DFT results

| compound | space group | system | functional | remark | result |
|---|---|---|---|---|---|
| CsAuCuCl3 | Ama2 | - | DFT (PBE) | doubtful | harmonic mean of the directional hole effective masses 7.754 m_e |
| HfSi2O6 | C222 | - | DFT (PBEsol) | doubtful | harmonic mean of the directional hole effective masses 1.931 m_e |
| AlBN2 | P-6m2 | under an applied pressure of 1.5 GPa | MS2 | - | harmonic mean of the directional hole effective masses 1.835 m_e |
| AlIn3P3As | P3m1 | ε_[0001] = -0.75%, uniaxial | r2SCAN meta-GGA | - | harmonic mean of the directional hole effective masses 0.225 m_e; energy relative to the unstrained structure 0.580 meV/atom; σ_uniaxial (tensile > 0) -0.971 GPa |
| Si2C3 | I-4m2 | ε_[001] = +2.4%, uniaxial | r2SCAN meta-GGA | - | harmonic mean of the directional hole effective masses 0.522 m_e; energy relative to the unstrained structure 7.505 meV/atom; σ_uniaxial (tensile > 0) 10.99 GPa |
| Sc2LuLaO6 | R32 | - | DFT-LDA | - | harmonic mean of the directional hole effective masses 0.795 m_e |
| NbK3O8 | I-42m | - | DFT (PBEsol) | doubtful | harmonic mean of the directional hole effective masses 3.913 m_e |
| ordered Ge0.75Si0.25O2 | C2 | -0.8% equibiaxial strain in (010) | DFT (PBE) | - | harmonic mean of the directional hole effective masses 2.907 m_e; energy relative to the unstrained structure 0.508 meV/atom; half-trace of the in-plane stress tensor (compression negative) -0.367 GPa |
| AlIn2P2As | P3m1 | +1.5% equibiaxial strain in (0001) | AM05 | - | harmonic mean of the directional hole effective masses 0.156 m_e |
| ordered W0.5Mo0.5Se2 | P-6m2 | biaxially strained by +1.6% in the (0001) plane, cell otherwise fixed | PBE+D3(BJ) | - | harmonic mean of the directional hole effective masses 0.816 m_e; energy relative to the unstrained structure 6.843 meV/atom; half-trace of the in-plane stress tensor (compression negative) 3.473 GPa |
| W2SSe3 | - | sheet | PW91 | - | harmonic mean of the directional hole effective masses 0.434 m_e |
| silver orthovanadate | C2/c | - | DFT-LDA | - | harmonic mean of the directional hole effective masses 1.214 m_e |
| Hf2SrPbO6 | P-6m2 | - | r2SCAN meta-GGA | doubtful | harmonic mean of the directional hole effective masses 1.659 m_e |
| Al4TeSeS2 | P3m1 | - | PBE+D3(BJ) | - | harmonic mean of the directional hole effective masses 0.307 m_e |
| LiInS2 | R3m | - | DFT (PBE) | - | harmonic mean of the directional hole effective masses 0.786 m_e |
| AlB5As6 | Pm | - | rev-vdW-DF2 | - | harmonic mean of the directional hole effective masses 0.275 m_e |
| BiScLi2S4 | C2/m | - | DFT-LDA | - | harmonic mean of the directional hole effective masses 0.658 m_e |
| Cd6SeSTe4 | P3 | ε_[1-100] = +2.4%, uniaxial | r2SCAN meta-GGA | - | harmonic mean of the directional hole effective masses 0.263 m_e; energy relative to the unstrained structure 2.126 meV/atom; σ_uniaxial (tensile > 0) 0.924 GPa |
| MoWSSe3 | P3m1 | strained +1.5% in shear between [1-100] and [11-20] | rev-vdW-DF2 | - | harmonic mean of the directional hole effective masses 0.923 m_e; energy relative to the unstrained structure 1.062 meV/atom; shear stress component 1.145 GPa |
| GaB3N2As2 | Pmm2 | - | rev-vdW-DF2 | doubtful: the gap is so narrow that the bands may be inverted | harmonic mean of the directional hole effective masses 0.310 m_e |
| Co4CdZnO8 | F-43m | - | DFT (PBE) | doubtful | harmonic mean of the directional hole effective masses 4.133 m_e |
| HfSrO2 | R3m | - | DFT (PBE) | doubtful | harmonic mean of the directional hole effective masses 1.590 m_e |
| ZnMg6S7 | R-3m | - | DFT (PBE) | - | harmonic mean of the directional hole effective masses 0.966 m_e |
| tetragonal LaOBiS2 | - | ε_[110] = -0.75%, uniaxial | PBE+rVV10L | doubtful | harmonic mean of the directional hole effective masses 1.503 m_e |
| In3GaSe4 | P3m1 | +1% uniaxial strain along [0001], other dimensions held | PBE+D3(BJ) | - | harmonic mean of the directional hole effective masses 0.140 m_e |
| AgLi7O4 | P-43m | cell parameters taken from NaLi7O4 | DFT (PBEsol) | - | harmonic mean of the directional hole effective masses 1.796 m_e |
| Cu3TeS3Cl | R3m | -1.6% biaxial strain in the (10-10) plane | LAK | doubtful | harmonic mean of the directional hole effective masses 0.872 m_e |
| TiSnPb2O6 | R3m | - | PBEsol+U | - | harmonic mean of the directional hole effective masses 0.753 m_e |
| ScPb2NbO6 | Pmm2 | - | r2SCAN meta-GGA | doubtful | harmonic mean of the directional hole effective masses 0.598 m_e |
| TiSiO4 | P-3m1 | on the lattice of HfSiO4 | DFT (PBE) | - | harmonic mean of the directional hole effective masses 1.683 m_e |
| copper aluminum telluride | - | sheet | GLLB-SC | - | harmonic mean of the directional hole effective masses 0.373 m_e |
| LuScLa2O6 | Pm | - | DFT (PBE) | doubtful | harmonic mean of the directional hole effective masses 2.634 m_e |